- tetragonal (P42/nmc) Hf0.5Zr0.5O2 with Mg on 6.25% of the cation sites and Ta on 12.5% of the cation sites, stress-free, one quasi-random Hf13Zr13Ta4Mg2O64 cell: r2SCAN+rVV10 (remark: this method missed its lab check; the tetragonal cell is distorted, and is tetragonal only on average) direction-averaged clamped-strain static permittivity 44.4, lowest eigenvalue of the clamped static dielectric tensor 19.2, middle principal static relative permittivity at fixed strain 47.3, maximum principal value of the clamped static dielectric tensor (constant strain) 66.8
- (Sc, W)-codoped t-ZrO$_{2}$ (P42/nmc) with dopants on 12.5% and 6.25% of cation sites, respectively, fully relaxed Zr$_{26}$Sc$_{4}$W$_{2}$O$_{64}$ supercell, one special quasi-random structure: LDA (remark: the same calculation in r2SCAN+rVV10 missed its lab check) direction-averaged clamped-strain static permittivity 36.3, lowest eigenvalue of the clamped static dielectric tensor 24.5, middle principal static relative permittivity at fixed strain 37.5, maximum principal value of the clamped static dielectric tensor (constant strain) 47.0
- vacancy-compensated Ba-doped Hf$_{0.5}$Zr$_{0.5}$O$_{2}$ (monoclinic, P21/c) with 6.25% Ba on cation sites and 3.12% vacancies on O sites, film constrained in plane to the (001) net of the polar phase, biaxially strained by 0%, own lowest-energy orientation, alloy modeled by one Hf$_{15}$Zr$_{15}$Ba$_{2}$O$_{62}$ SQS: LDA (remark: not checked against measurements) direction-averaged clamped-strain static permittivity 18.8, strain-clamped static relative permittivity normal to the film, longest cell axis out of plane and unique twofold axis in plane 16.1, one third of the trace of the optical dielectric tensor 5.13, lowest eigenvalue of the clamped static dielectric tensor 15.6, middle principal static relative permittivity at fixed strain 20.4, maximum principal value of the clamped static dielectric tensor (constant strain) 20.4
- perovskite BaTiO$_{3}$ with 4 Ba replaced by Na and 4 Ti by Ta in a supercell of 8 formula units, single SQS, unstressed, space group Cc (No. 9), a ≤ b ≤ c (pseudocubic), single-domain, T = 0 K, strain held fixed: PBEsol (remark: the same calculation in r2SCAN+rVV10 missed its lab check; the cell is polar, so this may be a frozen ferroelectric's response) mean zero-frequency dielectric permittivity ε(0) 115, static dielectric constant along a 126, static permittivity ε$_{b}$ 109, static dielectric tensor component ε$_{cc}$ 109
- Ruddlesden-Popper-type Sr$_{5}$Ti$_{4}$O$_{13}$, (001) film clamped to the lattice of LaNiO3, space group Ccce, the ideal Ruddlesden-Popper cell's axes a ≤ b, single domain at 0 K and fixed strain: r2SCAN+rVV10 with PBEsol's Born charges and ε∞ (remark: this method missed its lab check) mean zero-frequency dielectric permittivity ε(0) 81.4, static out-of-plane permittivity 78.2, static dielectric constant along a 82.9, static permittivity ε$_{b}$ 82.9, static dielectric tensor component ε$_{cc}$ 78.2
- tetragonal (P42/nmc) ZrO2 with Ca on 3.12% of the cation sites and W on 3.12% of the cation sites, stress-free, one quasi-random Zr30CaWO64 cell: HSE06 (remark: the same calculation in r2SCAN+rVV10 missed its lab check) direction-averaged clamped-strain static permittivity 58.8, lowest eigenvalue of the clamped static dielectric tensor 20.3, middle principal static relative permittivity at fixed strain 58.8, maximum principal value of the clamped static dielectric tensor (constant strain) 97.3
- anion-site Se-doped P21/c monoclinic HfO$_{2}$ at 3.12% of anion sites, fully relaxed Hf$_{32}$O$_{62}$Se$_{2}$ supercell: r2SCAN direction-averaged clamped-strain static permittivity 19.5, lowest eigenvalue of the clamped static dielectric tensor 16.1, middle principal static relative permittivity at fixed strain 19.8, maximum principal value of the clamped static dielectric tensor (constant strain) 22.6
- tetragonal (P42/nmc) Hf0.5Zr0.5O2 with Sr on 6.25% of the cation sites and W on 6.25% of the cation sites, stress-free, one quasi-random Hf14Zr14Sr2W2O64 cell: PBEsol (remark: the same calculation in r2SCAN+rVV10 missed its lab check; the tetragonal cell is distorted, and is tetragonal only on average; functionals disagree widely) direction-averaged clamped-strain static permittivity 42.4, lowest eigenvalue of the clamped static dielectric tensor 23.9, middle principal static relative permittivity at fixed strain 46.2, maximum principal value of the clamped static dielectric tensor (constant strain) 57.1
- Hf$_{0.25}$Zr$_{0.75}$O$_{2}$:Ga (Pca2₁, 12.5% cation-site substitution, 3.12% of O sites vacant for charge balance), fully relaxed Zr$_{21}$Hf$_{7}$Ga$_{4}$O$_{62}$ supercell, one special quasi-random structure: HSE06 (remark: the polar phase is strongly distorted) direction-averaged clamped-strain static permittivity 26.8, low-frequency dielectric constant along [100], the long axis, at constant strain 20.1, b-axis static k value at fixed strain 27.3, static dielectric constant along the polar c axis at fixed strain 33.2
- tetragonal (P42/nmc) ZrO2 with Tb on 12.5% of the cation sites and compensating vacancies on 3.12% of the O sites, stress-free, one quasi-random Zr28Tb4O62 cell: HSE06 (remark: the same calculation in r2SCAN+rVV10 missed its lab check; the tetragonal cell is distorted, and is tetragonal only on average) direction-averaged clamped-strain static permittivity 34.5, lowest eigenvalue of the clamped static dielectric tensor 30.3, middle principal static relative permittivity at fixed strain 33.6, maximum principal value of the clamped static dielectric tensor (constant strain) 39.5
- cation-codoped polar orthorhombic HfO$_{2}$ containing Ca (3.12% of cation sites) and Mo (3.12% of cation sites), fully relaxed Hf$_{30}$CaMoO$_{64}$ supercell, one special quasi-random structure: r2SCAN+rVV10 direction-averaged clamped-strain static permittivity 22.2, low-frequency dielectric constant along [100], the long axis, at constant strain 19.8, b-axis static k value at fixed strain 23.8, static dielectric constant along the polar c axis at fixed strain 23.0